Calculated properties

compound & space group & case & theory & calculated Eg^dir [eV] \\
\hline
K2TaNbO6 & P4/mmm & +1% biaxial strain in the (110) plane & HSE06@PBE & 3.809 \\